Computed values

Crystal	Space group	Case	Method	Remark	Result
CdZnW$_2$O$_8$	P2	-2% isotropic strain within the (001) plane	DFT (PBEsol)	-	longest center-to-vertex distance in the O coordination polyhedron 2.409 Å; relative change in the (001) interplanar spacing 1.796 %
BaPbSn2O6	Amm2	+1% biaxial strain in the (001) plane	DFT (PBEsol)	-	longest center-to-vertex distance in the O coordination polyhedron 2.083 Å; relative change in the (001) interplanar spacing -0.669 %
Si2N2O	Cmc21	-1.5% biaxial strain in the (001) plane	DFT (PBEsol)	-	longest center-to-vertex distance in the O coordination polyhedron 1.627 Å; relative change in the (001) interplanar spacing 0.298 %
H2PbAlO2F3	P-1	-2.4% biaxial strain in the (001) plane	DFT (PBE)	-	longest center-to-vertex distance in the O coordination polyhedron 0.985 Å; relative change in the (001) interplanar spacing 1.706 %
Pb$_2$TiSnO$_6$	Pmm2	+1.5% isotropic strain within the (010) plane	DFT (PBE)	-	longest center-to-vertex distance in the O coordination polyhedron 2.309 Å; relative change in the (010) interplanar spacing -1.050 %
Y$_2$TaNbO$_8$	P2	at p = 12 GPa	DFT (PBE)	-	longest center-to-vertex distance in the O coordination polyhedron 1.958 Å; ΔV/V$_0$ -6.962 %
SnGeSi$_2$O$_8$	Cmmm	at p = 20 GPa	DFT (PBEsol)	-	longest center-to-vertex distance in the O coordination polyhedron 2.159 Å; ΔV/V$_0$ -6.628 %
Hf2ZrSiO8	I-4m2	+1.5% biaxial strain in the (001) plane	DFT (PBEsol)	doubtful	longest center-to-vertex distance in the O coordination polyhedron 2.082 Å
SiGe$_3$O$_8$	Immm	-	DFT (PBEsol)	-	longest center-to-vertex distance in the O coordination polyhedron 1.923 Å
K5AuO2I2	Pbam	at 1 GPa	DFT (PBEsol)	-	longest center-to-vertex distance in the O coordination polyhedron 2.015 Å; ΔV/V$_0$ -3.638 %
lead monoxide	Pmn2$_1$	+1.5% isotropic strain within the (010) plane	rev-vdW-DF2	doubtful	longest center-to-vertex distance in the O coordination polyhedron 2.391 Å
HfWTi$_2$O$_8$	Cmmm	-	r2SCAN meta-GGA	-	longest center-to-vertex distance in the O coordination polyhedron 2.091 Å